When aqueous [Pt(C3H3O4)(H2O)3]⁺ (square planar, singlet, ligand bound by 1 carboxyl O, protonated at carboxyl O; ligand, in any protonation state: malonate) is calculated with ωB97M-V/SMD//B3LYP-D4 with no outer waters, the highest occupied MO energy is -9.968 eV, the LUMO eigenvalue (state may have diffuse character) is 0.405 eV, the implicit solvation energy is -364.8 kJ/mol and the molecular dipole moment referenced to the center of mass is 13.63 D.
When aqueous [Ge(H3SiO4)(H2O)3]⁺ (seesaw, singlet, ligand bound by 1 O, protonated at O ×3; ligand, in any protonation state: silicate) is calculated with ωB97M-V/SMD//B3LYP-D4 with no outer waters, the highest occupied MO energy is -10.119 eV, the LUMO eigenvalue (state may have diffuse character) is 0.572 eV, the implicit solvation energy is -344.7 kJ/mol and the molecular dipole moment referenced to the center of mass is 12.03 D.
We ran ωB97M-V/SMD//B3LYP-D4 with no outer waters on [Bi(CH3N5)(OH)2(H2O)3]+ in aqueous media (distorted octahedral, singlet, ligand bound by 1 ring N, protonated at ring N; ligand, in any protonation state: 5-aminotetrazolate) and found that its highest occupied MO energy is -9.572 eV, its LUMO eigenvalue (state may have diffuse character) is 0.642 eV, its implicit solvation energy is -333.3 kJ/mol and its molecular dipole moment referenced to the center of mass is 6.38 D.
When the [GeCl2(OH)2]²⁻ dianion in the aqueous phase (see-saw coordination, S = 0 state) is calculated with ωB97M-V/SMD//B3LYP-D4 with no outer waters, the highest occupied MO energy is -7.761 eV, the LUMO eigenvalue (state may have diffuse character) is 1.117 eV, the implicit solvation energy is -771.3 kJ/mol and the molecular dipole moment referenced to the center of mass is 2.13 D.
We ran ωB97M-V/SMD//B3LYP-D4 with no outer waters on [Hf(H2P2O7)(OH)2(H2O)4] in water (capped trigonal prismatic, singlet, ligand bound by 1 phosphoryl O, protonated at phosphoryl O ×2; ligand, in any protonation state: pyrophosphate) and found that its highest occupied MO energy is -10.727 eV, its LUMO eigenvalue (state may have diffuse character) is 0.579 eV, its implicit solvation energy is -238.4 kJ/mol and its dipole moment is 11.20 D.
When [Ti(C2H5O7P2)(OH)(H2O)3]- (solvent: water) (octahedral, doublet, ligand bound by 2 phosphoryl O, protonated at alcohol O and phosphoryl O; ligand, in any protonation state: 1-hydroxyethane-1,1-diphosphonate) is calculated with ωB97M-V/SMD//B3LYP-D4 with no outer waters, the highest occupied MO energy is -7.879 eV, the LUMO eigenvalue (state may have diffuse character) is 0.567 eV, the implicit solvation energy is -419.9 kJ/mol and the molecular dipole moment referenced to the center of mass is 16.61 D.
We ran ωB97M-V/SMD//B3LYP-D4 with no outer waters on [Hf(C2H3O2)(OH)2(H2O)4]+ in aqueous media (distorted dodecahedral, singlet, ligand bound by 2 carboxyl O; ligand, in any protonation state: acetate) and found that its highest occupied MO energy is -10.729 eV, its LUMO eigenvalue (state may have diffuse character) is 0.524 eV, its implicit solvation energy is -361.1 kJ/mol and its molecular dipole moment referenced to the center of mass is 9.81 D.
When [Hf(C2H4NO2)2(OH)3]- (solvent: water) (pentagonal bipyramidal, singlet, ligand bound by 2 amine N and 2 carboxyl O; ligand, in any protonation state: glycinate) is calculated with ωB97M-V/SMD//B3LYP-D4 with no outer waters, the highest occupied MO energy is -10.052 eV, the LUMO eigenvalue (state may have diffuse character) is 0.811 eV, the implicit solvation energy is -328.3 kJ/mol and the molecular dipole moment referenced to the center of mass is 6.17 D.
When [Ag(C2H7NO)2]+ in aqueous media (distorted T-shaped, singlet, ligand bound by 1 alcohol OH and 2 amine N, protonated at alcohol O and coordinated alcohol O; ligand, in any protonation state: ethanolamine) is calculated with ωB97M-V/SMD//B3LYP-D4 with no outer waters, the highest occupied MO energy is -9.391 eV, the LUMO eigenvalue (state may have diffuse character) is 0.866 eV, the implicit solvation energy is -251.5 kJ/mol and the molecular dipole moment referenced to the center of mass is 6.20 D.